Simulation summary

r2SCAN+rVV10 on rescaled r2SCAN geometries predicts that H bound to the N vacancy in cubic TiN (titanium mononitride) (space group Fm$\bar{3}$m, cubic) (H next to 6 Ti, including the vacancy's formation, H taken from H2 gas, removed N referred to the pure element) (remark: not checked against measurements) has a solution energy (without zero-point energy) of 2.80 eV and a solution energy (with zero-point energy from r2SCAN) of 2.82 eV. B2GP-PLYP-D3(BJ)//ωB97X-D3(BJ) predicts that the gas-phase electron-impact dissociative ionization La(NH$_{2}$) + e⁻ → La⁺ + NH$_{2}$ + 2e⁻ (remark: not checked against measurements; an atom's spin-orbit lowering may be too small) has a thermochemical threshold energy at 0 K of 9.68 eV. B3LYP-D4/C-PCM with no outer waters predicts that aqueous [SbCl(OH)2] (trigonal pyramidal, singlet) has a highest harmonic wavenumber of 3747 cm-1. HSE06 ΔSCF on r2SCAN+rVV10 geometries gives a surface Al atom (bonded to 5 O; 1.5 Å below the adsorbate-free surface's top heavy atom) beside reacted SiMe3(OMe) (split into C3H9OSi (on Al and O) and CH3 (on Al)) on clean (0001)-oriented α-Al$_{2}$O$_{3}$ surface (coverage 0.73 per nm²) (remark: its lab check passed, but had no case like this; other products may be lower) a core-level Al 2p3/2 binding-energy shift (relative to the substrate's own line) of 0.24 eV. r2SCAN meta-GGA gives Na substituted at the Ta position in non-crystalline Ta$_{4}$N$_{5}$ (mean over sites) (remark: not checked against measurements; a learned potential made the glass; only 1 site gave a value; sites were chosen for an easy hop of the host's atom) a binding energy to a neighbouring Ta vacancy (positive if they attract) of -0.71 eV, a barrier to hop into a neighbouring Ta vacancy of 0.96 eV and an activation energy of the vacancy hop relative to Ta's own (barrier difference less binding) of 0.29 eV. DFT-LDA gives perovskite SrTiO$_{3}$ with 1 W substituting for Ti and 1 Sr vacancy per 4 formula units (lowest arrangement found, stress-free, space group P1, pseudocubic axes a ≤ b ≤ c) (remark: not checked against measurements; omits the quantum motion that keeps real SrTiO3 non-polar; includes local shifts around the defects) a mean polar displacement of Ti along a of 0.006 Å, a mean polar displacement of Ti along b of 0.030 Å and a mean polar displacement of Ti along c of 0.111 Å. PBEsol + non-self-consistent spin-orbit coupling predicts that a free-standing 0.93 nm diameter [111] nanowire of Pt (space group Fm-3m) (31 atoms per repeat, 300 K, current along the wire) (remark: not checked against measurements) has a ballistic conductance (Fermi level shifted by -0.2 eV) of 4.38 G₀, a ballistic conductance (Fermi level shifted by -0.1 eV) of 5.18 G₀, a ballistic conductance (Fermi level shifted by +0.1 eV) of 6.38 G₀ and a ballistic conductance (Fermi level shifted by +0.2 eV) of 5.07 G₀. DD-PBE0 on r2SCAN geometries gives an extra Cu atom in amorphous GeO2 (mean over cells' lowest sites) (remark: not checked against measurements; a learned potential made the glass) a transition level above valence band (+2/+1) of 3.64 eV, a transition level above valence band (+1/0) of 5.60 eV and a transition level above valence band (0/-1) of 6.01 eV. PBEsol + Boltzmann transport with a constant mean free path gives beta-Ni$_{3}$Sb (r2SCAN structure) (remark: not checked against measurements; the lattice has imaginary phonons at 295 K in one or more functionals) a transverse orbital magnetoresistance Δρ/ρ (averaged over three axes, with field times mean free path at 100 T nm) of 0.49 %, a transverse orbital magnetoresistance Δρ/ρ (averaged over three axes, with field times mean free path at 1000 T nm) of 13 %, a longitudinal orbital magnetoresistance Δρ/ρ (averaged over three axes, with field times mean free path at 100 T nm) of 0.39 % and a longitudinal orbital magnetoresistance Δρ/ρ (averaged over three axes, with field times mean free path at 1000 T nm) of 9.0 %. rev-vdW-DF2 predicts that HCOOH adsorbed on bare Mo(110) (coverage 0.89 per nm², intact) (remark: the same calculation in r2SCAN+rVV10 missed its lab check) has an adsorption energy (negative if bound) of -1.69 eV. r2SCAN meta-GGA predicts that an In atom (bonded to 6 O; 3.28 Å from the defect) at interstitial H (charge -1; as H on metal; nearest metals Ga at 1.7 Å, In at 2.0 Å, Ga at 2.7 Å, In at 3.3 Å and In at 3.3 Å) in amorphous oxide of In and Ga in the atomic ratio 1:1 (remark: not checked against measurements; a learned potential made the glass; usually not the lowest form at this charge; without the cell's charged background, about 0.2 eV higher per unit of positive charge; with the core hole its sign may differ) has an initial-state In 1s binding-energy shift (relative to its element's mean in the defect-free film) of -0.27 eV and an initial-state In 1s binding-energy shift (relative to the same atom without the defect) of -0.13 eV. optB88-vdW//PBE0-D3(BJ) gives the gas-phase reaction Rh(MeCp)(chd) → Rh(MeCp) + chd (chd: 1,3-cyclohexadiene) (remark: not checked against measurements) a reaction enthalpy at 298 K of 342.6 kJ/mol. r2SCAN meta-GGA gives non-polar orthorhombic HfO$_{2}$ (space group Pbcn) doped with 6.25 cat.% Al and charge-balanced by oxygen vacancies on 1.56% of oxygen sites (clamped to the polar phase's (001) plane at -2% biaxial strain, in its own lowest orientation, one quasi-random Hf30Al2O63 cell) (remark: not checked against measurements) an energy relative to the polar Pca21 film of -19.7 meV per formula unit. HSE06 hybrid DFT predicts that the complex formed by magnesium incorporated on the silicon sublattice and an interstitial hydrogen atom (Mg$_{Si}$–H$_{i}$) in α-quartz silicon dioxide (charge 0, spin 1/2, about C1 symmetry, nucleus: O with 2 Si at 1.61 Å, 2.62 Å from the atom with the most spin) has a net p spin on the atom (in its PAW sphere) of 0.012 electrons. DFT-LDA predicts that Gd-doped wurtzite AlN with Gd on 33.3% of cation sites ((0001) film at +3% biaxial strain, one quasi-random Al32Gd16N48 cell) (remark: the same calculation in r2SCAN+rVV10 missed its lab check) has an electromechanical coupling kt² of 18.3 %. HSE06 hybrid DFT predicts that cation-codoped polar orthorhombic ZrO$_{2}$ containing Gd (6.25% of cation sites) and Nb (6.25% of cation sites) (stress-free, one quasi-random Zr28Gd2Nb2O64 cell) has a mean static permittivity (at fixed strain) of 26.4, a static permittivity along the long axis a (at fixed strain) of 21.8, a static permittivity along b (at fixed strain) of 28.8 and a static permittivity along the polar axis c (at fixed strain) of 28.6. rev-vdW-DF2//r2SCAN+rVV10 gives the reaction Al* + NH3(g) → Al(NH3)* at the added Al atom (originally bonded to 5 F) on (01$\bar{1}$2) face of α-AlF$_{3}$ after addition of one AlF$_{3}$ formula unit (1.92 nm² cell) (remark: not checked against measurements; a state may be metastable) a reaction energy of the ligand's uptake of -1.10 eV. r2SCAN meta-GGA gives an oxygen self-interstitial (O$_{i}$) in cubic indium sesquioxide (net spin 0 μB at charge +2 and 1 μB at charge +1, in a metastable form at charge +2) (remark: one vibration describes it poorly; one charge would lose its carrier to a band; from an extrapolated curve; such values missed their lab check) a Huang Rhys factor (charge +2, from the geometry of charge +1) of 22 and a Huang Rhys factor (charge +1, from the geometry of charge +2) of 110. ωB97M-V without VV10//ωB97X-D3(BJ) gives gaseous LaCp2 (name: bis(cyclopentadienyl)lanthanum) a dipole moment of 2.87 D. r2SCAN meta-GGA gives an O atom (neighbours Zn at 1.97 Å (which has 4 O), In at 2.08 Å (6 O), In at 2.08 Å (5 O); 2.38 Å from the defect) at interstitial H (charge 0; as H on metal; nearest metals Zn at 1.7 Å, Zn at 1.7 Å, In at 3.0 Å, Ga at 3.3 Å and Zn at 3.7 Å) in amorphous In-Ga-Zn oxide (In:Ga:Zn = 5:1:6) (remark: a learned potential made the glass; the structure isn't a minimum in HSE06; this form is never the stable one in HSE06) an isotropic ¹⁷O hyperfine coupling of -40.1 MHz, a principal ¹⁷O hyperfine value (smallest in size) of -19.8 MHz, a principal ¹⁷O hyperfine value (middle in size) of -20.1 MHz and a principal ¹⁷O hyperfine value (largest in size) of -80.5 MHz. PBE0-D3(BJ)//ωB97X-D3(BJ) predicts that gas-phase negative ion formation via e⁻ + IrH$_{2}$F → IrHF + H⁻ (remark: not checked against measurements; a ground state's spin is unsure) has a thermochemical threshold energy at 0 K of 2.50 eV. rev-vdW-DF2//r2SCAN+rVV10 gives 4H-SiC(0001), with one H on each top Si atom, after replacing 9.2 H per nm² by F (0.98 nm² cell) (remark: a rebuilt layer, which a real surface needn't reach; on the hexagonally stacked one of this polytype's two terraces; r2SCAN+rVV10 missed its lab check on level shifts) a shift of the vacuum level from the unmodified surface (against the potential deep in the slab) of 1.57 eV. r2SCAN+rVV10 gives one Pt atom on free-standing monolayer 1H-MoS2 with Re in place of one Mo (at the transition state for passing through) (remark: the top is a crossing of two electronic states) a distance from the sheet's mid-plane of 0.15 Å, a Bader charge of Pt of 0.01 e, a Hirshfeld moment of Pt of 0.13 μB, a net spin moment of 1 μB, a shortest Pt-S distance of 2.26 Å and a shortest Pt-Re distance of 2.46 Å. transition-state theory on HSE06-D3(BJ)//r2SCAN+rVV10 gives the reaction N-H* + MoO2Cl2 → N-MoO2Cl* + HCl at a full inhibitor layer of pinacolborane (bound by HBpin + H* → BC6H12O2* + H2; 1.7 per nm²) on amorphous Si$_{3}$N$_{4}$ with 4.3×10¹⁴ cm⁻² NH$_{2}$ and 4.3×10¹⁴ cm⁻² NH (1.16 nm² cell, gas at 10 Pa) (remark: not checked against measurements; an unconfirmed saddle; its edge-sharing tetrahedra may be unusually reactive; one patch of a glass that a learned potential made; the slab has a lower form; with estimated vibrations) a log10 of the net rate per site in s⁻¹, ignoring competing reactions (250 °C) of -4.1, a log10 of the net rate per site in s⁻¹, ignoring competing reactions (400 °C) of -3.5 and a log10 of the net rate per site in s⁻¹, ignoring competing reactions (550 °C) of -3.1.